wolframite-type MgWO4 [P2/c, monoclinic], -1.5% uniaxial strain along [010], other dimensions held; PET-OMAD-S+D3(BJ) (machine-learned potential); energy difference ΔE with respect to the unstrained lattice: 1.739 meV atom⁻¹; tension-positive uniaxial stress: -3.561 GPa
BaZnHgGa2 [Imm2, orthorhombic]; PBEsol; bulk elastic modulus: 53 GPa
Fe3Pd [Pmmn]; MS-PBEl; density of states within about 0.2 eV of the Fermi energy: 0.732 states/eV per atom; spin polarization near E_F: -62.37 %; largest on-site spin moment: 3.040 μ_B
CoAgSn2 [P-3m1, trigonal]; PBEsol; lowest optical phonon frequency at Γ (imaginary shown as negative): 112.8 cm^-1
CoV [Pm-3m, cubic], +1% uniaxial strain along [110], other dimensions held; OFR2; magnetic moment: 0.98 μB per atom
KIn3Sb2Te2 [P-4m2, tetragonal]; SCAN+rVV10 (remark: doubtful: the gap is so narrow that the bands may be inverted); conduction-band effective mass: 0.05 m₀
La2NiAlO6 [R-3], spins alternating (0001) planes; PBEsol; magnetic moment: 0.00 μB per atom
YSO [P1, triclinic], Cm order with 64% unlike pairs; HSE06 (remark: doubtful: it includes the strain energy of another functional's geometry); ΔE relative to the Cm ordered structure (82% unlike pairs): 35.42 meV atom⁻¹
C8H2F4S4 [C2/m, monoclinic], at 4.5 GPa; HSE06+D3; unit-cell edge length a: 9.353 Å; b: 9.129 Å; lattice parameter c: 5.667 Å; ρ: 2.078 g/cm^3; average nearest-neighbor distance: 1.386 Å; mean first-shell distance ⟨R⟩ for the S site: 1.477 Å
TaNbC2 [P-3m1, trigonal], at 16 GPa; r2SCAN; V/N: 12.4 A^3/atom
Fe5Co2Ni [P42/mmc, tetragonal]; SOGGA11 (remark: doubtful: it includes the strain energy of another functional's geometry); ΔH_f: 0.06 eV atom⁻¹
alpha-As2Te3 [C2/m, monoclinic], +1% uniaxial strain along [001]; PET-MAD-S 1.6+D3(BJ) (machine-learned potential); energy difference ΔE with respect to the unstrained lattice: 0.224 meV atom⁻¹; tension-positive uniaxial stress: 0.241 GPa